First-principles data

RPBE//rev-vdW-DF2 predicts that the reaction Ru(C6H6)(chd)* → Ru(cyclo[CCHCHCHCHCH])(chd)* + H* on Ru(10-15) precovered with 5.9 CO per nm² (1.69 nm² cell, chd: 1,3-cyclohexadiene) has an ETS(covered) − ETS(clean), both relative to the gas phase of 1.25 eV.